Simulation summary

Within r2SCAN+rVV10, ordered Hf<sub>2</sub>NiAs<sub>0.25</sub>P<sub>0.75</sub> (Cm) (remark: doubtful: it includes the strain energy of another functional's geometry) is found to have a Hf<sub>2</sub>NiP–Hf<sub>2</sub>NiAs mixing energy (P21/m endmembers as reference) of 2.350 meV/atom.